K6CdAs2Se [R-3m, rhombohedral]; G0W0@r2SCAN (with r2SCAN's spin-orbit coupling added); calculated least direct gap by G0W0 with spin-orbit coupling 1.98 eV; calculated excess of the least direct gap over the band gap by G0W0 with spin-orbit coupling 0.00 eV
LiCrSiO4 [Cmcm, orthorhombic]; r2SCAN+U; bulk modulus 167 GPa
AgSb2Se6 [P-31m], (11-22) surface; r2SCAN+rVV10; surface energy 0.34 J/m²
Sc-Pt-In compound ScPt2In2 [Pmmn, orthorhombic]; r²SCAN; energy of formation -0.89 eV per atom
Li-Y-Au compound Li3YAu12 [Im-3m, cubic]; r²SCAN; net moment 0.00 μB per atom
gallium aluminum selenide (GaAlSe3) [Cmc21, orthorhombic]; r2SCAN+rVV10; volume 22.9 Å³ per atom
BaZn2(AsO4)2 [R-3]; GGA-PBEsol; density 5.37 g/cm³; energy above competing phases 25 meV/atom
TlSi3As3 [P63/m]; HSE; calculated least direct gap 1.25 eV
Hf3Zr3O10Se2 [Pc]; r2SCAN+rVV10; Debye mean of the sound speeds 3.82 km/s; highest sound speed in any direction 6.76 km/s; lowest sound speed in any direction 3.10 km/s; acoustic impedance of a polycrystal 51.9 MRayl; least lattice thermal conductivity at 300 K by Cahill's model 1.15 W/(m K)
rubidium actinium tantalum oxide (RbAcTa2O7) [P4/mmm, tetragonal]; the study of doping limits (r2SCAN, against HSE06's band edges); p-type doping limit above the valence-band top 1.72 eV; n-type doping limit below the conduction-band bottom -0.42 eV
Ni-Pt compound Ni4Pt5 [I4/mmm, tetragonal]; r²SCAN; calculated band gap 0.00 eV
rubidium indium telluride (RbIn2Te4) [P-1, triclinic]; HSE; calculated least direct gap 1.48 eV
rock-salt magnesium selenide; r²SCAN; binding energy of a hydrogen-like donor 16.9 meV; orbital radius of a hydrogen-like donor 24.2 Å; static permittivity that screens a point charge 17.4
Sc-Rh-In compound ScRh2In [Fm-3m, cubic]; r²SCAN; energy of formation -0.93 eV per atom
Mg7Be16Sb2Te23 [P1, triclinic]; HSEsol; calculated band gap 1.16 eV
scheelite-type neodymium tantalate (112) surface; r²SCAN; surface energy 1.20 J/m²
FeIr2 [Immm]; r²SCAN; energy of the cheapest swap of two unlike atoms -0.28 eV
HgAl2SiO6 [C2, monoclinic]; r²SCAN; net moment 0.00 μB per atom
CuTaS3 [P-1]; HSE06 with spin-orbit coupling; excess of the least direct gap over the band gap by HSE06 with spin-orbit coupling 0.55 eV; narrowing of HSE06's band gap by spin-orbit coupling 0.01 eV
lutetium tantalum oxide (Lu3TaO7) [C2221, orthorhombic], spin polarization neglected; r2SCANh; calculated band gap 4.79 eV
indium selenide (In5Se) [C2/m, monoclinic]; r²SCAN; net moment 0.00 μB per atom
CoNi2Al3Si4 [I4/mmm], (110) surface, no spin; r²SCAN; surface energy 1.51 J/m²
CsBa3Sc12Ge4N9 [P4/nmm, tetragonal]; r²SCAN (remark: the magnetic order is undecided); net moment 0.02 μB per atom
Cs2CaSiO4 [Pca21]; r²SCAN; volume 19.5 Å³ per atom
molybdenum osmium iridium nitride (Mo2OsIrN) [Pmma, orthorhombic], (100) facet, slab: large; RPBE; adsorption energy of N by RPBE -0.54 eV; adsorption energy of O by RPBE 0.24 eV; adsorption energy of N less that of O by RPBE -0.78 eV
Y5Co3 [Cmcm]; r²SCAN; shear modulus 27 GPa; Young's modulus 68 GPa
Mn11Ta4O21 [P-3c1]; r2SCAN+U; density 6.50 g/cm³; energy above competing phases 12 meV/atom
niobium vanadium sulfide (Nb4VS4) [I4/m, tetragonal], (110) facet; r²SCAN; work function 3.59 eV
Ti-Ta-Mo compound TiTaMo [P3m1, trigonal]; RPA on RPBE's orbitals, for r2SCAN's lowest face; surface energy by the RPA 2.64 J/m²
osmium sesquisilicide [Pbcn, orthorhombic]; r²SCAN; net moment 0.00 μB per atom
WTeSe [P-6m2]; the study of doping limits (r2SCAN+rVV10, against HSE06's band edges); n-type doping limit below the conduction-band bottom -1.31 eV
LaSmGaAlO6 [Pc], (11-3) surface; r²SCAN; surface energy 1.42 J/m²